Q: What does DD-PBE0 on HSE06 geometries give for a pair made of a N-on-O substitution and a N-on-O substitution in periclase (MgO) (charge +2, spin 1, about D2h symmetry, nucleus: O with 6 Mg at 1.91 to 2.17 Å, 3.17 Å from the atom with the most spin, mean of 4 alike)?
A: The isotropic ¹⁷O hyperfine coupling a is -1.23 MHz, the axial ¹⁷O hyperfine coupling b (A∥ = a + 2b) is -0.77 MHz, the quadrupole coupling eQVzz/h of ¹⁷O is -0.61 MHz and the net spin on the atom (in its Voronoi cell) is 0.007 electrons.

Q: What does HSE06 give for Ti on Hf's site next to a vacancy of O in HfO2 (Pca21) (charge +1, spin 1/2, on the O site with 4 Hf at a mean 2.18 Å, about C1 symmetry, nucleus: O with 3 Hf at 2.03 to 2.13 Å, 2.99 Å from the atom with the most spin) (remark: the electron may be partly the host's own)?
A: The isotropic ¹⁷O hyperfine coupling a is -3.10 MHz, the axial ¹⁷O hyperfine coupling b (A∥ = a + 2b) is -0.82 MHz, the quadrupole coupling eQVzz/h of ¹⁷O is 1.74 MHz, the field-gradient asymmetry η is 0.57, the net spin on the atom (in its Voronoi cell) is 0.006 electrons and the net p spin on the atom (in its PAW sphere) is 0.002 electrons.

Q: What does HSE06 give for a pair made of a Ga-on-Zr substitution and a Ta-on-Zr substitution in monoclinic ZrO<sub>2</sub> (P2<sub>1</sub>/c) (charge -1, spin 1/2, about C1 symmetry, nucleus: O with 1 Ta at 2.03 Å and 2 Zr at 2.09 to 2.12 Å, 2.03 Å from the atom with the most spin)?
A: The isotropic ¹⁷O hyperfine coupling a is 3.76 MHz, the axial ¹⁷O hyperfine coupling b (A∥ = a + 2b) is -4.02 MHz, the quadrupole coupling eQVzz/h of ¹⁷O is 2.42 MHz, the field-gradient asymmetry η is 0.81, the net spin on the atom (in its Voronoi cell) is 0.045 electrons and the net p spin on the atom (in its PAW sphere) is 0.004 electrons.

Q: What does DD-PBE0 on HSE06 geometries give for a pair made of a Ga-on-Al substitution and the Al vacancy in corundum (Al<sub>2</sub>O<sub>3</sub>) (charge -1, spin 1, about C1 symmetry, nucleus: O with 3 Al at 1.87 to 1.99 Å, 7.0 Å from the atom with the most spin)?
A: The isotropic ¹⁷O hyperfine coupling a is -29.8 MHz, the axial ¹⁷O hyperfine coupling b (A∥ = a + 2b) is -64.7 MHz, the quadrupole coupling eQVzz/h of ¹⁷O is -13.9 MHz and the net spin on the atom (in its Voronoi cell) is 0.840 electrons.

Task: estimate the HSE06 result for S on O's site next to interstitial Na in α-quartz SiO2 (P3221) (charge 0, spin 1/2, about C1 symmetry, nucleus: O with 2 Si at 1.61 Å, 3.63 Å from the atom with the most spin).
Answer: isotropic ¹⁷O hyperfine coupling a -7.94 MHz, axial ¹⁷O hyperfine coupling b (A∥ = a + 2b) -1.26 MHz, quadrupole coupling eQVzz/h of ¹⁷O -5.36 MHz, field-gradient asymmetry η 0.25, net spin on the atom (in its Voronoi cell) 0.024 electrons and net s spin on the atom (in its PAW sphere) 0.001 electrons

Task: estimate the HSE06 result for a pair made of a La-on-Zr substitution and a W-on-Hf substitution in ordered Hf<sub>0.5</sub>Zr<sub>0.5</sub>O<sub>2</sub> (Pc) (polar orthorhombic phase, Hf and Zr in alternate (001) planes, charge -3, spin 1, about C1 symmetry, nucleus: O with 2 Zr at 2.14 to 2.22 Å, 1 W at 2.21 Å and 1 Hf at 2.24 Å, 2.21 Å from the atom with the most spin).
Answer: isotropic ¹⁷O hyperfine coupling a -3.55 MHz, axial ¹⁷O hyperfine coupling b (A∥ = a + 2b) 2.10 MHz, quadrupole coupling eQVzz/h of ¹⁷O 1.33 MHz, field-gradient asymmetry η 0.79, net spin on the atom (in its Voronoi cell) 0.072 electrons and net s spin on the atom (in its PAW sphere) 0.001 electrons

Task: estimate the r2SCAN on HSE06 geometries result for a Hg-on-Ga substitution in beta-Ga<sub>2</sub>O<sub>3</sub> (C2/m) (charge 0, spin 1/2, on the Ga site with 6 O at a mean 2.00 Å, about C1 symmetry, nucleus: O with 3 Ga at 1.88 to 2.13 Å and 1 Hg at 2.15 Å, 2.15 Å from the atom with the most spin) (remark: in a test radical the isotropic part was over 25% off the all-electron value).
Answer: isotropic ¹⁷O hyperfine coupling a -54.0 MHz and axial ¹⁷O hyperfine coupling b (A∥ = a + 2b) -33.6 MHz